DFT results

trigonal Ta2N (space group P-31m), Br at a vacancy trap on the Ta sublattice, Br next to 7 Ta and 4 N / r2SCAN+rVV10 on rescaled r2SCAN geometries (remark: not checked against measurements; the lowest interstitial has a host atom off its site, which may take a high barrier to reach; in the undisturbed crystal it would dissolve less, bind to vacancies more strongly and perhaps move faster; the small cell strains the interstitial, raising its energy) / binding energy of interstitial Br to the vacancy (positive if they attract, without zero-point energy) 5.96 eV / binding energy of interstitial Br to the vacancy (positive if they attract, with zero-point energy from r2SCAN) 5.97 eV
cubic CoAl (space group Pm-3m), Br at a vacancy trap on the Co sublattice, Br next to 8 Al and 6 Co / RPBE on rescaled r2SCAN geometries (remark: not checked against measurements; run without spin, though r2SCAN would give the crystal moments; the small cell strains the interstitial, raising its energy) / binding energy of interstitial Br to the vacancy (positive if they attract, without zero-point energy) 4.75 eV / binding energy of interstitial Br to the vacancy (positive if they attract, with zero-point energy from r2SCAN) 4.78 eV
cubic TaC (space group Fm-3m), Br at a vacancy trap on the Ta sublattice, Br next to 5 Ta and 9 C, host C displaced off the lattice sites / r2SCAN+rVV10 on rescaled r2SCAN geometries (remark: not checked against measurements; the small cell strains the interstitial, raising its energy) / binding energy of interstitial Br to the vacancy (positive if they attract, without zero-point energy) 5.03 eV / binding energy of interstitial Br to the vacancy (positive if they attract, with zero-point energy from r2SCAN) 5.04 eV
hexagonal Ti5Si3 (space group P63/mcm), Br at a vacancy trap on the Si sublattice, Br next to 9 Ti and 2 Si / RPBE on rescaled r2SCAN geometries (remark: not checked against measurements) / binding energy of interstitial Br to the vacancy (positive if they attract, without zero-point energy) 1.73 eV / binding energy of interstitial Br to the vacancy (positive if they attract, with zero-point energy from r2SCAN) 1.74 eV
cubic RuAl (space group Pm-3m), Br at a vacancy trap on the Ru sublattice, Br next to 8 Al and 6 Ru / PBEsol on rescaled r2SCAN geometries (remark: not checked against measurements; the small cell strains the interstitial, raising its energy) / binding energy of interstitial Br to the vacancy (positive if they attract, without zero-point energy) 5.26 eV / binding energy of interstitial Br to the vacancy (positive if they attract, with zero-point energy from r2SCAN) 5.30 eV